Simulation summary

## RuCoSe₄ (P2₁/c, monoclinic)
r2SCAN results
Se–Se nearest-neighbor distance: 2.42 Å
distance between the nearest cobalt and selenium atoms: 2.44 Å
distance between the nearest ruthenium and selenium atoms: 2.48 Å

## Ga₂PtSr (Cmcm, orthorhombic)
r2SCAN results
DOS at the Fermi level (SOC included): 0.42 per eV per atom

## Ir₂Zr₃Sc (Pmc2₁, orthorhombic)
r2SCAN results
heat of formation: -0.80 eV atom⁻¹

## ScLaGe₂O₇ (C2, monoclinic)
r²SCAN shifted to the HSE06 gap results
direct absorption onset at α = 1 μm⁻¹: 5.91 eV
calculated onset energy in excess of the band gap Eg: 0.14 eV
direct absorption onset at α = 10 μm⁻¹: 6.63 eV
direct optical absorption coefficient α at λ = 589 nm: 0.00 per μm
η_max of an ideal 0.5 μm thick solar cell (direct transitions only): 0.0 %

## SnCaSe₂ (P4/mmm, tetragonal)
r²SCAN+rVV10 results
Vzz(Ca): 0.12 ×10²¹ V/m²
Ca quadrupolar asymmetry parameter ηQ: 0.00
Ca quadrupolar coupling constant CQ (absolute value): 0.119 MHz
position of the highest-frequency peak in the calcium NQR spectrum: 0.025 MHz

## C₁₀H₇N₃O₅Zn (Cc, monoclinic)
r²SCAN+rVV10 results
heat of formation: -0.44 eV atom⁻¹

## RbNpP₂O₈ (P-3, trigonal)
r2SCAN results
separation of the two highest valence bands in the VBM spin channel: 0.25 eV
ΔE to VB top of opposite spin: 0.71 eV

## IrRhCe₂ (P2₁/m, monoclinic)
r2SCAN results
ε2^inter(3 eV): 24
ε2^inter(5 eV): 8.9